Si on Hf's site near the interface of Hf0.5Zr0.5O2/SiO2 on Si(001), 0.9 Å deep in amorphous Hf0.5Zr0.5O2 from its first interface with SiO2, interface 2, site bonded to 6 O by TASK (remark: one site in one model; one charge is only metastable; the glass itself may hold the carrier; not converged with the cell's size; the same calculation in HSE06 missed its lab check) => (0/-1) charge transition level above the Si VBM 1.48 eV
Te-doped 2H-MoSe2 (P63/mmc) with 2.08% of Se sites substituted (6.7×10²⁰ cm⁻³), layered crystal in bulk form, neutral dopant superlattice, r2SCAN+rVV10 cell parameters of the undoped host, SOC excluded by r²SCAN on r²SCAN+rVV10 geometries (remark: not checked against measurements) => conduction valley energy at k = K + 0.25(H − K) relative to the CBM in the undoped host 0.179 eV, Δ(E_valley − E_CBM) on doping for the conduction valley at fraction 0.25 from K toward H 0.028 eV, undoped-host depth of the valence-band extremum at K below the valence-band edge 0.323 eV, doping-induced change in the depth of the K valence valley below the VBM -0.009 eV